crystal & space group & system & functional & remark & result & experiment \\
\hline
SrCu4P2 & R-3m & - & DFT (r2SCAN) & - & E$_{f}$ -0.47 eV per atom & - \\
Hf2NbVN2 & Pm & - & DFT (PBEsol) & without LO-TO splitting & maximum zone-center phonon frequency (no LO-TO splitting) 592 cm^-1 & - \\
rhombohedral In$_{3}$Ga$_{4}$P$_{6}$As & R3m, rhombohedral & (0001)-plane biaxial strain: +3%, cell clamped out of plane & r2SCAN+D3(BJ) & - & E$_{strain}$ 22.26 meV atom⁻¹; direction-averaged in-plane stress σ$_{ip}$ (positive for tension) 4.909 GPa & - \\
Mg2PdO4 & Cmmm & - & MACE-MPA-0 (machine-learned potential) & without LO-TO splitting & maximum zone-center phonon frequency (no LO-TO splitting) 482 cm^-1 & - \\
rhombohedral KTlSn$_{2}$Br$_{6}$ & R3, rhombohedral & - & DFT (PBEsol) & - & polycrystalline longitudinal sound velocity 2.357 km s⁻¹; polycrystalline shear wave velocity 0.987 km s⁻¹; Debye temperature derived from elastic moduli 100.5 K & - \\
tetragonal RuPtGa$_{2}$ & P4/mmm, tetragonal & - & DFT (r2SCAN) & - & density of electronic states g(E) within roughly 0.2 eV on either side of the Fermi level 0.256 states/eV per atom; average electron speed at the Fermi level 5.981 10⁵ m/s; polarization-averaged intraband plasma energy 4.948 eV; basal-plane Drude plasma energy ħω_p 4.838 eV; Drude ħω_p (c-axis component) 5.161 eV; ρ$_{0λ}$ averaged over transport directions 15.89 10⁻¹⁶ Ω m² & - \\
chalcopyrite ZnGeP2 & I-42d & - & DFT (r2SCAN) & - & theoretical direct gap E$_{g}$,dir 1.632 eV & smallest direct gap 2.34 eV (300 K, reflectance spectra) \\
tetragonal CsRbMg$_{2}$Sb$_{2}$ & P4mm, tetragonal & - & DFT (PBEsol) & without LO-TO splitting & maximum zone-center phonon frequency (no LO-TO splitting) 255 cm^-1 & - \\
tetragonal AuAg$_{3}$ & I4/mmm, tetragonal & - & DFT (r2SCAN) & without LO-TO splitting & maximum zone-center phonon frequency (no LO-TO splitting) 159 cm^-1 & - \\
trigonal Hf$_{2}$ZrS$_{4}$Te$_{2}$ & P3m1, trigonal & pressure: 1 GPa & HSE03 & - & theoretical E$_{gap}$ 0.00 eV & - \\
tetragonal Ca$_{2}$AgSn & P4/mmm, tetragonal & - & DFT (r2SCAN) & - & density of electronic states g(E) within roughly 0.2 eV on either side of the Fermi level 0.413 states/eV per atom; polarization-averaged intraband plasma energy 5.471 eV; basal-plane Drude plasma energy ħω_p 6.272 eV; Drude ħω_p (c-axis component) 3.337 eV; ρ$_{0λ}$ averaged over transport directions 15.09 10⁻¹⁶ Ω m²; resistivity–mean free path product in the basal plane 11.43 10⁻¹⁶ Ω m² & - \\
B2 RuAl & Pm-3m & +1.5% shear strain between [001] and [110] & HSEsol & without LO-TO splitting & maximum zone-center phonon frequency (no LO-TO splitting) 337 cm^-1 & - \\
hexagonal TaNiAl & P$\bar{6}$m2, hexagonal & - & DFT (PBEsol) & - & lowest ω$_{opt}$(Γ) (< 0 if imaginary) 76.90 cm^-1 & - \\
tetragonal FeSi$_{2}$ & P4/mmm, tetragonal & -1.6% (001) biaxial strain & DFT (r2SCAN) & - & a-axis lattice constant 2.637 Å; unit cell dimension c 5.143 Å; D$_{calc}$ 5.202 g/cm^3; mean distance to the closest neighbouring atom 2.333 Å; minimum first-shell distance around Fe 2.333 Å; largest Fe–ligand distance in the first coordination shell 2.333 Å & unstrained FeSi2 (ferdisilicite (tetragonal), P4/mmm): density 4.99 g/cm³; unstrained FeSi2 (α, P4/mmm): a = 2.694 Å \\
tetragonal NbW$_{2}$Ir$_{3}$ & P4/mmm, tetragonal & - & DFT (r2SCAN) & - & phonon-limited basal-plane resistivity at 300 K 9.338 μΩ·cm; phonon-induced electrical resistivity in the c direction at 300 K 14.57 μΩ·cm; electron-phonon coupling parameter 0.485; electronic mean free path ℓ at 300 K 9.041 nm & - \\
monoclinic InGaAlP$_{2}$As & Cm, monoclinic & - & SevenNet-l3i5+D3(BJ) (machine-learned potential) & - & modulus of rigidity (Hill average) 33.80 GPa; VRH Young's modulus 87.07 GPa; largest normal-mode wavenumber at the simulation cell's Brillouin-zone center 427.3 cm^-1; mixing enthalpy with respect to Cm Ga$_{2}$AlP$_{2}$As and Cm In$_{2}$AlP$_{2}$As 4.107 meV atom⁻¹; Voigt-Reuss-Hill Poisson ratio ν$_{VRH}$ 0.288; H$_{V}$ (empirical estimate) 5.105 GPa & - \\
A15 Mo$_{3}$Sn & Pm$\bar{3}$n, cubic & +1.6% (110) biaxial strain & r2SCAN+SOC & - & volume 16.8 Å3/atom & - \\
monoclinic Ga$_{3}$AlPN$_{3}$ & Pm, monoclinic & - & DFT (r2SCAN) & - & average nearest-neighbor distance around N (CN = 4) 1.977 Å; average nearest-neighbor distance around P (CN = 4) 2.263 Å & - \\
NiSn & P63/mmc & -1.5% uniaxial strain along [0001] & LDA (VWN) & - & density of electronic states g(E) within roughly 0.2 eV on either side of the Fermi level 0.513 states/eV per atom; average electron speed at the Fermi level 7.195 10⁵ m/s & - \\
orthorhombic HfPb$_{2}$GeO$_{8}$ & Cmm2, orthorhombic & - & DFT (PBEsol) & - & theoretical E$_{gap}$ 0.25 eV & - \\
rhombohedral In$_{3}$BSbAs$_{3}$ & R3m, rhombohedral & - & DFT (PBEsol) & - & elastic modulus C$_{33}$ 132.4 GPa; elastic modulus C$_{44}$ 26.42 GPa; Voigt-Reuss-Hill Poisson ratio ν$_{VRH}$ 0.287; H$_{V}$ (empirical estimate) 4.583 GPa; polycrystalline longitudinal sound velocity 4.224 km s⁻¹; polycrystalline shear wave velocity 2.309 km s⁻¹ & - \\
Rh2PtCuAl4 & R-3m & - & DFT (LDA) & - & volume 13.1 Å3/atom & - \\
tetragonal Sc$_{4}$TiO$_{4}$ & I4/m, tetragonal & with the lattice vectors of Sc$_{4}$TiN$_{4}$ & DFT (PBEsol) & - & density of electronic states g(E) within roughly 0.2 eV on either side of the Fermi level 0.621 states/eV per atom & - \\
Cs2LiMoF6 & Fm-3m & - & hybrid DFT (HSE06) & - & volume 16.5 Å3/atom & - \\